DFT results

[LDA] BiVO2Se2 (P-6m2): spin polarization around the Fermi energy = -18.05 %, maximum atom-resolved spin moment = 0.301 μ_B
[GGA-PBEsol] S8 Ta1 V1 (#89), in the TaNbS8 lattice: spin polarization around the Fermi energy = 10.78 %
[r²SCAN] Hf1 O8 Ti1 V2 (#35), +2% biaxial strain parallel to (010), zero out-of-plane strain: spin polarization around the Fermi energy = 99.96 %, maximum atom-resolved spin moment = 1.303 μ_B, strain energy per atom = 26.68 meV atom⁻¹, average of the two in-plane principal stresses (tension taken as positive) = 11.39 GPa
[GGA-PBEsol] Te2 V1, two-dimensional structure: spin polarization around the Fermi energy = -23.98 %
[r2SCAN+rVV10] Hf1 S8 V1 Zr2 (#38): spin polarization around the Fermi energy = 82.80 %, maximum atom-resolved spin moment = 1.398 μ_B
[GGA-PBEsol] Cs1 Ga1 O6 Re2 (#123), [100], [001] shear strain component = +2.25% (remark: doubtful: the run may have ended in a false, metastable or unconverged electronic or spin state): spin polarization around the Fermi energy = -8.37 %, maximum atom-resolved spin moment = 0.030 μ_B
[GGA-PBE] Fe2 O6 Sn1 Sr1 (#123): spin polarization around the Fermi energy = -1.96 %, maximum atom-resolved spin moment = 2.845 μ_B
[GGA-PBEsol] Ba2 Mo1 Ni1 Se6 (#225), P = 6 GPa (remark: doubtful): spin polarization around the Fermi energy = 17.65 %, maximum atom-resolved spin moment = 0.747 μ_B
[GGA-PBEsol] La2 Mn1 S6 Ti1 (#225) (remark: doubtful): spin polarization around the Fermi energy = -18.04 %
[WC] Ba2 Ce1 Mo1 S6 (#123): spin polarization around the Fermi energy = 27.88 %, maximum atom-resolved spin moment = 0.820 μ_B
[GGA-PBEsol] Bi2RuFeO6 (R3), +1% biaxial strain in the (0001) plane: spin polarization around the Fermi energy = 20.12 %, maximum atom-resolved spin moment = 3.604 μ_B, strain energy per atom = 1.703 meV atom⁻¹, average of the two in-plane principal stresses (tension taken as positive) = 2.439 GPa
[GGA-PBE] Fe1 Mn1 Na1 O4 (#74): spin polarization around the Fermi energy = -9.37 %, maximum atom-resolved spin moment = 3.829 μ_B
[GGA-PBE] cubic CaRuO3 (#221): spin polarization around the Fermi energy = -4.83 %, maximum atom-resolved spin moment = 0.980 μ_B
[LAK] HfNi5 (F-43m) (remark: doubtful): spin polarization around the Fermi energy = -45.21 %, maximum atom-resolved spin moment = 0.872 μ_B
[GGA-PBE] Se4 Sn1 V1, two-dimensional structure, uniaxially strained by +2% along a shortest lattice vector (remark: doubtful): spin polarization around the Fermi energy = 59.70 %, maximum atom-resolved spin moment = 0.956 μ_B
[LDA] C2 Cu1 Fe7 (#123), biaxially strained by -1% in the (001) plane: spin polarization around the Fermi energy = -25.74 %, maximum atom-resolved spin moment = 2.934 μ_B, average of the two in-plane principal stresses (tension taken as positive) = -6.003 GPa
[GGA-PBEsol] Ba1 Ca1 O4 V1 (#107), biaxially strained by +3% in the (100) plane: spin polarization around the Fermi energy = 84.24 %, maximum atom-resolved spin moment = 0.705 μ_B, average of the two in-plane principal stresses (tension taken as positive) = 5.043 GPa
[r²SCAN] LiPbTiH6 (F-43m) (remark: doubtful): spin polarization around the Fermi energy = 76.06 %
[GGA-PBEsol] Mn2 O3 S3 Y2 (#115) (remark: doubtful): spin polarization around the Fermi energy = -11.28 %
[GGA-PBE] CaIrO3 (Cmcm), at 8 GPa: spin polarization around the Fermi energy = -10.39 %
[GGA-PBE] Sr2RuNbO6 (P4/mmm) (remark: doubtful): spin polarization around the Fermi energy = -44.55 %
[GGA-PBE] Fe1 Mn1 Pt2 (#47) (remark: not the ground state): spin polarization around the Fermi energy = -42.64 %, maximum atom-resolved spin moment = 3.671 μ_B
[PW91] Co2 Cu1 In1 (#156), in the Co2CuAl lattice (remark: doubtful): spin polarization around the Fermi energy = -55.54 %
[GGA-PBE] B2 FeCo (#221): spin polarization around the Fermi energy = -61.63 %, Hill shear modulus = 92.30 GPa, VRH Young's modulus = 238.6 GPa, stiffness matrix element C11 = 265.2 GPa, stiffness matrix element C12 = 155.0 GPa, stiffness matrix element C44 = 130.4 GPa
[GGA-PBEsol] MnFePd6 (Fm-3m), +1.5% biaxial strain in the (001) plane (remark: doubtful): spin polarization around the Fermi energy = -24.67 %
[LDA] Co6 Mn1 Pt1 (#123), in the MnFeCo6 lattice: spin polarization around the Fermi energy = -7.15 %
[LDA] Al1 Mn1 O6 Y2 (#123): spin polarization around the Fermi energy = -79.99 %
[GGA-PBE] CdNi3O4 (Pm-3m), -0.5% uniaxial strain along [111] (remark: doubtful): spin polarization around the Fermi energy = -59.90 %, maximum atom-resolved spin moment = 1.661 μ_B
[RPBE] CaTiCd4Sb4 (P2/m): spin polarization around the Fermi energy = 84.66 %, maximum atom-resolved spin moment = 1.802 μ_B
[GGA-PBEsol] Mn1 Pd1 (#221) (remark: not the ground state; doubtful): spin polarization around the Fermi energy = -45.92 %
[vdW-DF-C09] Al8 Co3 Cu3 Pt2 (#25), biaxially strained by +2.4% in the (001) plane (remark: doubtful: the smearing may have much effect on the result): spin polarization around the Fermi energy = -1.17 %, maximum atom-resolved spin moment = 0.335 μ_B
[LDA] Ge3 V1 (#223) (remark: doubtful): spin polarization around the Fermi energy = -36.71 %